First-principles data

formula	system	theory	remark	result
amorphous In-Ga-Zn oxide (In:Ga:Zn = 5:1:3)	O atom (bonded to 3 In; 3.06 Å from the defect) at interstitial H (charge +1; as a hydroxyl; nearest metals In at 2.5 Å, In at 2.7 Å, Zn at 2.8 Å, In at 2.9 Å and In at 3.0 Å)	r2SCAN	not checked against measurements; a learned potential made the glass; without the cell's charged background, about 0.2 eV higher per unit of positive charge; with the core hole its sign may differ	initial-state O 1s binding energy relative to the average for oxygen in the defect-free film 0.00 eV; initial-state O 1s core-level binding energy shift relative to the same atom in the defect-free structure 0.04 eV
amorphous In-Ga-Zn oxide (In:Ga:Zn = 1:1:2)	O atom (bonded to 1 In, 1 Ga and 2 Zn; 3.37 Å from the defect) at interstitial H (charge -1; as a hydroxyl; nearest metals Zn at 2.6 Å, Zn at 2.6 Å, Ga at 2.6 Å, Ga at 2.6 Å and In at 2.9 Å)	r2SCAN	not checked against measurements; a learned potential made the glass; metals trap two of the electrons, and in HSE06 such forms are almost never as stable as charge +1; includes a lasting rearrangement of the glass; without the cell's charged background, about 0.2 eV higher per unit of positive charge; with the core hole its sign may differ	initial-state O 1s binding energy relative to the average for oxygen in the defect-free film 0.08 eV; initial-state O 1s core-level binding energy shift relative to the same atom in the defect-free structure 0.02 eV
a-InGaZnO (In:Ga:Zn = 10:1:1)	O atom (bonded to 2 In and 1 Zn; 3.72 Å from the defect) at interstitial H (charge -1; as a hydroxyl; nearest metals Zn at 2.3 Å, Ga at 2.4 Å, In at 2.6 Å, In at 2.6 Å and In at 2.9 Å)	r2SCAN	not checked against measurements; a learned potential made the glass; it may ionize in a larger cell; metals trap two of the electrons, and in HSE06 such forms are almost never as stable as charge +1; includes a lasting rearrangement of the glass; without the cell's charged background, about 0.2 eV higher per unit of positive charge; with the core hole its sign may differ	initial-state O 1s binding energy relative to the average for oxygen in the defect-free film -0.58 eV; initial-state O 1s core-level binding energy shift relative to the same atom in the defect-free structure 0.11 eV
am-InGaZnO4	O atom (bonded to 1 In, 1 Ga and 1 Zn; 3.24 Å from the defect) at an O vacancy (charge +2; the missing O was bonded to 1 In and 2 Zn; nearest metals In at 2.2 Å, Zn at 2.4 Å, Zn at 2.5 Å, Ga at 2.7 Å and Ga at 2.8 Å)	r2SCAN	not checked against measurements; a learned potential made the glass; without the cell's charged background, about 0.2 eV higher per unit of positive charge; with the core hole its sign may differ	initial-state O 1s binding energy relative to the average for oxygen in the defect-free film -0.08 eV; initial-state O 1s core-level binding energy shift relative to the same atom in the defect-free structure -0.11 eV
amorphous In-Zn-O with In:Zn = 2:1	O atom (neighbours In at 2.12 Å (which has 5 O), In at 2.15 Å (6 O), In at 2.39 Å (6 O), In at 2.40 Å (6 O)), pristine, quenched model 2	r2SCAN	not checked against measurements; a learned potential made the glass	initial-state O 1s binding energy relative to the average for oxygen in the defect-free film 0.54 eV
a-InGaZnO (In:Ga:Zn = 3:1:1)	O atom (bonded to 3 In and 1 Zn; 3.62 Å from the defect) at an O vacancy holding two H (charge +2; as one H on metal and a hydroxyl; the missing O was bonded to 2 In and 2 Zn; nearest metals In at 2.0 Å, Zn at 2.2 Å, In at 2.4 Å, Zn at 2.7 Å and Zn at 3.1 Å)	r2SCAN	not checked against measurements; a learned potential made the glass; without the cell's charged background, about 0.2 eV higher per unit of positive charge; with the core hole its sign may differ	initial-state O 1s binding energy relative to the average for oxygen in the defect-free film -0.19 eV; initial-state O 1s core-level binding energy shift relative to the same atom in the defect-free structure 0.14 eV
amorphous In-Zn oxide (In:Zn = 1:3)	O atom (bonded to 2 In and 2 Zn; 3.05 Å from the defect) at an O vacancy holding two H (charge +2; as one H on metal and a hydroxyl; the missing O was bonded to 1 In and 3 Zn; nearest metals Zn at 2.0 Å, Zn at 2.3 Å, Zn at 2.4 Å, In at 2.4 Å and Zn at 3.2 Å)	r2SCAN	not checked against measurements; a learned potential made the glass; without the cell's charged background, about 0.2 eV higher per unit of positive charge; with the core hole its sign may differ	initial-state O 1s binding energy relative to the average for oxygen in the defect-free film -0.07 eV; initial-state O 1s core-level binding energy shift relative to the same atom in the defect-free structure 0.06 eV
a-InGaZnO (In:Ga:Zn = 4:2:3)	O atom (bonded to 2 In and 1 Ga; 3.27 Å from the defect) at an O vacancy holding two H (charge +2; as one H on metal and a hydroxyl; the missing O was bonded to 3 In; nearest metals In at 2.1 Å, In at 2.5 Å, Zn at 2.8 Å, In at 2.9 Å and Zn at 3.4 Å)	r2SCAN	not checked against measurements; a learned potential made the glass; without the cell's charged background, about 0.2 eV higher per unit of positive charge; with the core hole its sign may differ	initial-state O 1s binding energy relative to the average for oxygen in the defect-free film 0.37 eV; initial-state O 1s core-level binding energy shift relative to the same atom in the defect-free structure 0.00 eV
amorphous Ga-Zn oxide (Ga:Zn = 1:2)	O atom (bonded to 1 Ga and 3 Zn; 3.42 Å from the defect) at interstitial H (charge +1; as a hydroxyl; nearest metals Zn at 2.3 Å, Zn at 2.4 Å, Ga at 2.5 Å, Zn at 2.5 Å and Zn at 2.6 Å)	r2SCAN	not checked against measurements; a learned potential made the glass; without the cell's charged background, about 0.2 eV higher per unit of positive charge; with the core hole its sign may differ	initial-state O 1s binding energy relative to the average for oxygen in the defect-free film -0.40 eV; initial-state O 1s core-level binding energy shift relative to the same atom in the defect-free structure 0.05 eV
a-InGaZnO (In:Ga:Zn = 4:1:1)	O atom (bonded to 4 In; to 3 In without the defect; 2.35 Å from the defect) at interstitial H (charge -1; as a hydroxyl; nearest metals In at 2.4 Å, In at 2.5 Å, In at 2.8 Å, In at 2.9 Å and In at 2.9 Å)	r2SCAN	not checked against measurements; a learned potential made the glass; it may ionize in a larger cell; metals trap two of the electrons, and in HSE06 such forms are almost never as stable as charge +1; includes a lasting rearrangement of the glass; without the cell's charged background, about 0.2 eV higher per unit of positive charge; with the core hole its sign may differ	initial-state O 1s binding energy relative to the average for oxygen in the defect-free film -0.40 eV; initial-state O 1s core-level binding energy shift relative to the same atom in the defect-free structure 0.06 eV
a-InGaZnO (In:Ga:Zn = 3:2:1)	O atom (bonded to 2 Ga and 1 Zn; 3.59 Å from the defect) at interstitial H (charge +1; as a hydroxyl; nearest metals Ga at 2.4 Å, In at 2.6 Å, Zn at 2.6 Å, Ga at 2.8 Å and In at 3.1 Å)	r2SCAN	not checked against measurements; a learned potential made the glass; without the cell's charged background, about 0.2 eV higher per unit of positive charge; with the core hole its sign may differ	initial-state O 1s binding energy relative to the average for oxygen in the defect-free film -0.24 eV; initial-state O 1s core-level binding energy shift relative to the same atom in the defect-free structure 0.14 eV
a-InGaZnO (In:Ga:Zn = 5:1:6)	O atom (bonded to 1 In and 3 Zn; 2.99 Å from the defect) at an O vacancy holding one H (charge -1; as H on metal; the missing O was bonded to 1 In, 1 Ga and 2 Zn; nearest metals Zn at 2.0 Å, In at 2.1 Å, Zn at 2.3 Å, Ga at 2.4 Å and Zn at 2.9 Å)	r2SCAN	not checked against measurements; a learned potential made the glass; it may ionize in a larger cell; metals trap two of the electrons, and in HSE06 such forms are almost never as stable as charge +1; without the cell's charged background, about 0.2 eV higher per unit of positive charge; with the core hole its sign may differ	initial-state O 1s binding energy relative to the average for oxygen in the defect-free film -0.12 eV; initial-state O 1s core-level binding energy shift relative to the same atom in the defect-free structure 0.04 eV
a-InGaZnO (In:Ga:Zn = 1:2:1)	O atom (bonded to 2 In and 1 Ga; 3.81 Å from the defect) (the higher in shift of 2 such) at an O vacancy holding two H (charge 0; as two H on metals; the missing O was bonded to 3 In; nearest metals In at 2.1 Å, In at 2.1 Å, In at 2.1 Å, Ga at 3.2 Å and Zn at 3.7 Å)	r2SCAN	not checked against measurements; a learned potential made the glass; with the core hole its sign may differ	initial-state O 1s binding energy relative to the average for oxygen in the defect-free film -0.15 eV; initial-state O 1s core-level binding energy shift relative to the same atom in the defect-free structure 0.12 eV
a-InGaZnO (In:Ga:Zn = 2:2:1)	O atom (bonded to 3 In and 1 Ga; 3.96 Å from the defect) at interstitial H (charge +1; as a hydroxyl; nearest metals In at 2.6 Å, In at 2.8 Å, In at 2.9 Å, In at 3.0 Å and Ga at 3.1 Å)	r2SCAN	not checked against measurements; a learned potential made the glass; without the cell's charged background, about 0.2 eV higher per unit of positive charge; with the core hole its sign may differ	initial-state O 1s binding energy relative to the average for oxygen in the defect-free film 0.66 eV; initial-state O 1s core-level binding energy shift relative to the same atom in the defect-free structure 0.21 eV
amorphous In-Ga-O with In:Ga = 1:1	O atom (bonded to 2 In and 1 Ga; 2.86 Å from the defect) at an O vacancy (charge 0; the missing O was bonded to 1 In and 2 Ga; nearest metals Ga at 1.4 Å, Ga at 1.6 Å, In at 2.6 Å, In at 3.8 Å and In at 3.9 Å)	r2SCAN	not checked against measurements; a learned potential made the glass; with the core hole its sign may differ	initial-state O 1s binding energy relative to the average for oxygen in the defect-free film -0.40 eV; initial-state O 1s core-level binding energy shift relative to the same atom in the defect-free structure 0.03 eV
amorphous In-Ga-O with In:Ga = 3:1	O atom (bonded to 2 In and 1 Ga; 3.60 Å from the defect) at an O vacancy (charge 0; the missing O was bonded to 4 In; nearest metals In at 1.9 Å, In at 2.1 Å, In at 2.3 Å, In at 3.0 Å and Ga at 3.2 Å)	r2SCAN	not checked against measurements; a learned potential made the glass; it may ionize in a larger cell; with the core hole its sign may differ	initial-state O 1s binding energy relative to the average for oxygen in the defect-free film -0.29 eV; initial-state O 1s core-level binding energy shift relative to the same atom in the defect-free structure 0.01 eV
am-Ga2O3	O atom (bonded to 3 Ga; 3.57 Å from the defect) at an O vacancy holding one H (charge -1; as H on metal; the missing O was bonded to 3 Ga; nearest metals Ga at 1.1 Å, Ga at 1.6 Å, Ga at 2.5 Å, Ga at 3.1 Å and Ga at 3.4 Å)	r2SCAN	not checked against measurements; a learned potential made the glass; metals trap two of the electrons, and in HSE06 such forms are almost never as stable as charge +1; without the cell's charged background, about 0.2 eV higher per unit of positive charge; with the core hole its sign may differ	initial-state O 1s binding energy relative to the average for oxygen in the defect-free film 0.10 eV; initial-state O 1s core-level binding energy shift relative to the same atom in the defect-free structure 0.10 eV
amorphous In-Zn-O with In:Zn = 1:1	O atom (bonded to 2 In and 2 Zn; 3.52 Å from the defect) at interstitial H (charge -1; as a hydroxyl; nearest metals Zn at 2.5 Å, In at 2.6 Å, In at 2.7 Å, Zn at 2.8 Å and In at 2.8 Å)	r2SCAN	not checked against measurements; a learned potential made the glass; it may ionize in a larger cell; metals trap two of the electrons, and in HSE06 such forms are almost never as stable as charge +1; includes a lasting rearrangement of the glass; without the cell's charged background, about 0.2 eV higher per unit of positive charge; with the core hole its sign may differ	initial-state O 1s binding energy relative to the average for oxygen in the defect-free film -0.14 eV; initial-state O 1s core-level binding energy shift relative to the same atom in the defect-free structure -0.57 eV
a-InGaZnO (In:Ga:Zn = 1:3:2)	O atom (neighbours Zn at 1.95 Å (which has 4 O), Zn at 2.04 Å (4 O), In at 2.10 Å (5 O), In at 2.14 Å (6 O)), pristine, quenched model 2	r2SCAN	not checked against measurements; a learned potential made the glass	initial-state O 1s binding energy relative to the average for oxygen in the defect-free film -0.26 eV
amorphous Ga-Zn-O with Ga:Zn = 1:1	O atom (bonded to 1 Ga and 3 Zn; 3.68 Å from the defect) at an O vacancy holding one H (charge -1; as H on metal; the missing O was bonded to 1 Ga and 3 Zn; nearest metals Ga at 1.5 Å, Zn at 1.7 Å, Zn at 1.8 Å, Zn at 2.0 Å and Ga at 3.3 Å)	r2SCAN	not checked against measurements; a learned potential made the glass; metals trap two of the electrons, and in HSE06 such forms are almost never as stable as charge +1; without the cell's charged background, about 0.2 eV higher per unit of positive charge; with the core hole its sign may differ	initial-state O 1s binding energy relative to the average for oxygen in the defect-free film 0.30 eV; initial-state O 1s core-level binding energy shift relative to the same atom in the defect-free structure -0.01 eV
amorphous In-Ga-Zn oxide (In:Ga:Zn = 2:1:2)	O atom (bonded to 1 In, 1 Ga and 1 Zn; to 2 In, 1 Ga and 1 Zn without the defect; 3.06 Å from the defect) at an O vacancy (charge +2; the missing O was bonded to 2 In, 1 Ga and 1 Zn; nearest metals Zn at 2.0 Å, Ga at 2.4 Å, In at 2.4 Å, In at 2.4 Å and Zn at 3.2 Å)	r2SCAN	not checked against measurements; a learned potential made the glass; includes a lasting rearrangement of the glass; without the cell's charged background, about 0.2 eV higher per unit of positive charge; with the core hole its sign may differ	initial-state O 1s binding energy relative to the average for oxygen in the defect-free film 0.51 eV; initial-state O 1s core-level binding energy shift relative to the same atom in the defect-free structure 0.02 eV
amorphous Ga-Zn oxide (Ga:Zn = 2:1)	O atom (bonded to 3 Ga; 3.79 Å from the defect) at interstitial H (charge -1; as a hydroxyl; nearest metals Ga at 2.5 Å, Ga at 2.5 Å, Zn at 2.6 Å, Zn at 2.7 Å and Ga at 3.1 Å)	r2SCAN	not checked against measurements; a learned potential made the glass; metals trap two of the electrons, and in HSE06 such forms are almost never as stable as charge +1; includes a lasting rearrangement of the glass; without the cell's charged background, about 0.2 eV higher per unit of positive charge; with the core hole its sign may differ	initial-state O 1s binding energy relative to the average for oxygen in the defect-free film 0.27 eV; initial-state O 1s core-level binding energy shift relative to the same atom in the defect-free structure -0.24 eV
a-InGaZnO (In:Ga:Zn = 2:1:1)	O atom (bonded to 1 In, 1 Ga and 2 Zn; 2.90 Å from the defect) at interstitial H (charge -1; as H on metal; nearest metals Zn at 1.7 Å, In at 1.9 Å, In at 2.6 Å, Zn at 2.7 Å and In at 3.0 Å)	r2SCAN	not checked against measurements; a learned potential made the glass; usually not the lowest form at this charge; without the cell's charged background, about 0.2 eV higher per unit of positive charge; with the core hole its sign may differ	initial-state O 1s binding energy relative to the average for oxygen in the defect-free film 0.24 eV; initial-state O 1s core-level binding energy shift relative to the same atom in the defect-free structure -0.01 eV
a-InGaZnO (In:Ga:Zn = 1:3:6)	O atom (bonded to 1 In, 1 Ga and 2 Zn; 2.97 Å from the defect) at interstitial H (charge -1; as H on metal; nearest metals Zn at 1.7 Å, In at 1.9 Å, Zn at 2.8 Å, Zn at 2.9 Å and Zn at 3.2 Å)	r2SCAN	not checked against measurements; a learned potential made the glass; usually not the lowest form at this charge; without the cell's charged background, about 0.2 eV higher per unit of positive charge; with the core hole its sign may differ	initial-state O 1s binding energy relative to the average for oxygen in the defect-free film -0.25 eV; initial-state O 1s core-level binding energy shift relative to the same atom in the defect-free structure -0.24 eV